compound	symmetry	theory	remark	net magnetization [μB/atom]
In3AsS2	Pmn21	r²SCAN+rVV10	-	0.00
TlRbCl<sub>4</sub>	I4<sub>1</sub>/a	r²SCAN+rVV10	-	0.00
stannite-type SnMgCu<sub>2</sub>Se<sub>4</sub>	-	HSE06	-	0.00
stannite-type SnZnAg<sub>2</sub>S<sub>4</sub>	-	HSE06	-	0.00
ZnDy<sub>2</sub>S<sub>4</sub>	Pnma	r²SCAN+rVV10	4f moments left out	0.00
CaBa<sub>3</sub>Ge<sub>3</sub>	Cmcm	r²SCAN	-	0.00
Pb<sub>2</sub>Pt	Fm-3m	r²SCAN	-	0.00
scheelite-type MoSrO<sub>4</sub>	I4<sub>1</sub>/a	r²SCAN	-	0.00